formula	space group	method	result
Sc4Pd15Sn	P4/mmm	r²SCAN	mean Bader basin volume (Sc) 9.9 Å³; mean Bader basin volume (Pd) 17.3 Å³; mean Bader basin volume (Sn) 15.4 Å³
fcc lead	-	r²SCAN	mean Bader basin volume (Pb) 31.2 Å³
CePuMg2Hg4	R-3m	r²SCAN	mean Bader basin volume (Ce) 21.8 Å³; mean Bader basin volume (Pu) 22.4 Å³; mean Bader basin volume (Mg) 8.2 Å³; mean Bader basin volume (Hg) 33.2 Å³
Y2Ir2Ga3	C2/m	r²SCAN	mean Bader basin volume (Y) 15.3 Å³; mean Bader basin volume (Ir) 25.3 Å³; mean Bader basin volume (Ga) 16.9 Å³
Ti4ZnSnC2	P-6m2	r²SCAN	mean Bader basin volume (Ti) 10.0 Å³; mean Bader basin volume (Zn) 22.2 Å³; mean Bader basin volume (Sn) 25.3 Å³; mean Bader basin volume (C) 13.5 Å³
Rh2PdSi	P4/mmm	r²SCAN	mean Bader basin volume (Rh) 15.2 Å³; mean Bader basin volume (Pd) 15.8 Å³; mean Bader basin volume (Si) 8.1 Å³
ZrRhAuZn	I-4m2	r²SCAN	mean Bader basin volume (Zr) 12.8 Å³; mean Bader basin volume (Rh) 18.7 Å³; mean Bader basin volume (Au) 20.7 Å³; mean Bader basin volume (Zn) 13.1 Å³
Ba2PtAu6Bi	C2/m	r²SCAN	mean Bader basin volume (Ba) 27.7 Å³; mean Bader basin volume (Pt) 24.3 Å³; mean Bader basin volume (Au) 25.4 Å³; mean Bader basin volume (Bi) 31.2 Å³
Cu2IrIn	P4/mmm	r²SCAN	mean Bader basin volume (Cu) 11.9 Å³; mean Bader basin volume (Ir) 19.2 Å³; mean Bader basin volume (In) 14.2 Å³
MgPd8Te2	C2/m	r²SCAN	mean Bader basin volume (Mg) 5.5 Å³; mean Bader basin volume (Pd) 17.5 Å³; mean Bader basin volume (Te) 20.4 Å³
Ti5AgSn3	P63/mcm	r²SCAN	mean Bader basin volume (Ti) 12.6 Å³; mean Bader basin volume (Ag) 20.2 Å³; mean Bader basin volume (Sn) 27.8 Å³
Li3AtCl2	Imm2	r²SCAN	mean Bader basin volume (Li) 4.0 Å³; mean Bader basin volume (At) 59.4 Å³; mean Bader basin volume (Cl) 39.1 Å³
La3Au3Zn	C2/m	r²SCAN	mean Bader basin volume (La) 23.9 Å³; mean Bader basin volume (Au) 30.6 Å³; mean Bader basin volume (Zn) 17.8 Å³
Li3U2PuS6	C2/m	r²SCAN	mean Bader basin volume (Li) 4.0 Å³; mean Bader basin volume (U) 20.5 Å³; mean Bader basin volume (Pu) 20.6 Å³; mean Bader basin volume (S) 30.5 Å³
CaCu3Se3	R-3	r²SCAN	mean Bader basin volume (Ca) 13.5 Å³; mean Bader basin volume (Cu) 13.9 Å³; mean Bader basin volume (Se) 28.8 Å³
YCuAg2	Cmcm	r²SCAN	mean Bader basin volume (Y) 16.0 Å³; mean Bader basin volume (Cu) 15.4 Å³; mean Bader basin volume (Ag) 22.1 Å³